Calculated properties

Compound & Space group & Case & Functional & Theoretical band gap [eV] & experimental value \\
\hline
W4Mo4Cr & Fmmm & (001) surface, 13.2 Å film & HSE12s & 0.00 & - \\
YZr₂N₃(112̄0) surface & P3̄m1 & thickness t = 9.8 Å & HSE06 & 0.00 & - \\
CdZn₂Se₂Te(112̄0) surface & P3m1 & thickness t = 4.2 Å & HSE06 & 3.10 & - \\
CdAs₂ (cadmium diarsenide) & Pna2₁ & (100) slab, thickness t = 10.3 Å & HSE06 & 1.66 & bulk CdAs2 (I4122): band gap 1.0 eV (approximate value, crystalline) \\
TaNbPd₁₂Zn₂ & I4/mmm & - & HISS & 0.00 & - \\
Mo₂S₃Te & Cm & - & r²SCAN0 & 2.06 & - \\
SeS₇ & P1 & - & HSE06+D3(BJ) & 2.58 & - \\
Nb4W3 & - & (0001) film, about 13 Å thick ({111} on the underlying cubic axes) & r2SCAN & 0.00 & - \\
CuCd₂GaSe₄ & Fmm2 & - & SCAN0 & 2.17 & - \\
MgAlGaTe₄ & C2 & - & B3PW91 & 2.69 & - \\
orthorhombic strontium tin oxide & Pnma & - & HSE06 & 3.60 & band gap 3.93 eV \\
SrCo₄Ge₆ & - & (001) slab, ~8 Å thick, indexed on the ordered crystal's axes, outermost Ge replaced by Sn & vdW-DF-cx & 0.00 & - \\
Cs2RbMnO4 & Imm2 & (100) surface, 12.5 Å film & r2SCAN & 1.72 & - \\
Rh₄Ni₅(100) surface & I4/mmm & thickness t = 15.5 Å & HSE06 & 0.00 & - \\
GdPd2Ga2Si & Cmmm & - & HSE06 & 0.00 & - \\
ScRu₄Sn₆(001) surface & I4̄2m & thickness t = 9.8 Å & HSE06 & 0.00 & - \\